Simulation summary

Li4Ni3Fe4O11 (C2/m), transition: Néel / r2SCAN+U linear response, Monte Carlo / linear-response Néel temperature T_N 335 K
BaFe4O7 (P-31c) / r2SCAN linear response, Monte Carlo / linear-response Néel temperature T_N 976 K [measured: BaFe4O7 (phase not stated): Néel temperature = 945 K (Mossbauer spectroscopy)]
tetragonal FeKO2 (No. 122) / r2SCAN linear response, Monte Carlo / linear-response Néel temperature T_N 983 K [measured: FeKO2 (Pbca): Néel temperature = 983 K]
KMn4AsS3 (Amm2), transition: Néel / r2SCAN linear response, Monte Carlo / linear-response Néel temperature T_N 542 K
tetragonal Ba3O9Tc2Ti (No. 123) / r2SCAN linear response, Monte Carlo / linear-response Néel temperature T_N 762 K
tetragonal AsFeNTh (No. 129), transition: Néel / PBE linear response, Monte Carlo / linear-response Néel temperature T_N 118 K
tetragonal O6Pb2TcV (No. 127) / r2SCAN linear response, Monte Carlo / linear-response Néel temperature T_N 557 K
monoclinic CdCl3FeO (No. 10), transition: Néel / r2SCAN linear response, Monte Carlo / linear-response Néel temperature T_N 463 K
RbCoO2 (I-42d), transition: Néel / r2SCAN linear response, Monte Carlo / linear-response Néel temperature T_N 813 K
tetragonal Fe2S4Sr (No. 97) / r2SCAN linear response, Monte Carlo / linear-response Néel temperature T_N 595 K
MnV4O5 (C2/m), transition: Néel / r2SCAN linear response, Monte Carlo / linear-response Néel temperature T_N 603 K
K2CoPdF6 (P4/mmm) / r2SCAN linear response, Monte Carlo / linear-response Néel temperature T_N 478 K